Crystal	Symmetry	Case	Functional	Remark	Result	measured
tetragonal titanium chromium nitride (TiCrN2)	P4/mmm, No. 123	(110) surface, slab thickness = 4.2 Å	PBEsol	-	DOS within ~0.2 eV of EF 0.545 states/eV per atom; degree of spin polarisation around EF 16.55 %; maximum local spin moment 1.567 Bohr magnetons	-
rhombohedral scandium yttrium oxide (ScYO3)	R3c, No. 161	Cl substituting for O (ClO), x_Cl = 16.7%	r²SCAN+rVV10	-	calculated largest eigenvalue gap in the neighborhood of the Fermi level 4.461 eV; calculated HOMO-LUMO gap 0.000 eV	ScYO3 (phase not stated): band gap = 5.8 eV (film, co-sputtered on Ge)
hexagonal ordered W0.75Mo0.25Se2	P-6m2, No. 187	neutral Se monovacancy (VSe) (site 4 of 4), 36-site supercell	HSE06@PBE	doubtful	calculated largest eigenvalue gap in the neighborhood of the Fermi level 0.749 eV	-
monoclinic ordered Ga1.5Al0.5O3	Cm, No. 8	neutral O monovacancy (VO) (site 2 of 6), supercell size: 30 atoms, reference: pure elements	PBEsol	-	E_f 4.23 eV	-
orthorhombic platinum palladium silicide (PtPdSi2)	Pmc2_1, No. 26	Bi substituting for Si (BiSi) (next to 4 Pd, 2 Pt and 2 Si), 1 out of 16	LDA	-	DOS within ~0.4 eV of EF 0.278 states/eV per atom	-
AlBNSb	R3m	(11-20) surface, 6.8 Å film	LDA	-	calculated Eg^dir 0.384 eV	-
tetragonal ordered Cd0.8Hg0.2Te (100) surface	I-4, No. 82	slab thickness = 10.3 Å	PBEsol	-	specific surface energy 0.48 J m-2	-
HfTiNbN3	Imm2	(010) surface, 8.7 Å film	LDA	doubtful: it includes the strain energy of another functional's geometry	specific surface energy 1.87 J m-2	-
A15 V3Ge	-	neutral Ge-on-vanadium antisite (Ge_V), 32-site supercell	LDA	doubtful: the average over energy may be far from the value at the Fermi level itself, and can even change the other way	DOS within ~0.4 eV of EF 0.936 states/eV per atom	-
NbWS3Se	P3m1	Mo substituting for Nb, 1 in 4	PW91	doubtful: it includes the strain energy of another functional's geometry	substitutional energy 0.45 eV	-
tetragonal scandium indium nitride (Sc2InN3)	I4/mmm, No. 139	(110) surface, slab thickness = 6.9 Å	LDA	-	electron affinity 3.19 eV	-
TiMoS2Se2	P3m1	Bi substituting for Se (site 1 of 4), 1 in 12	PBE+D3(BJ)	-	unit cell dimension a 3.293 angstrom; length of lattice vector c 24.67 angstrom; average of the 3 shortest interatomic distances from the doping site 2.882 angstrom; ΔV_atom/V_atom 1.282 %	-
orthorhombic TiO2 (titanium dioxide)	Pnma, No. 62	(001) surface, slab thickness = 9.0 Å	rSCAN	-	electron affinity 4.00 eV	TiO2 (rutile, P42/mnm): electron affinity = 4 eV (single crystal, vacuum-reduced n-type, derived using Au work function 4.9 eV, Au Schottky barrier height)
monoclinic Ga2Al2GeO8	C2/m, No. 12	Pb substituting for Ga (PbGa), 1 out of 4	PBE	doubtful	cell spin magnetic moment 0.360 Bohr magnetons; maximum local spin moment 0.098 Bohr magnetons	-
cubic ordered InP0.75Sb0.25	P-43m, No. 215	neutral Sb-on-P antisite (SbP), 32-site supercell	PBE0	-	calculated largest eigenvalue gap in the neighborhood of the Fermi level 1.528 eV; calculated HOMO-LUMO gap 1.528 eV	-
orthorhombic intermetallic Zr2GaBi (010) surface	Amm2, No. 38	slab thickness = 5.9 Å	PBE	-	work function φ 3.84 eV	-